{"formula": "ZnCo2Te4", "sg": "Fd-3m", "xc": "PBEsol", "average DOS within approximately ±0.4 eV of the Fermi level [states/eV per atom]": 0.530}
{"formula": "CoRuSi4", "sg": "I41/amd", "xc": "PBE", "remark": "doubtful: it includes the strain energy of another functional's geometry", "formation enthalpy [eV/atom]": -0.3}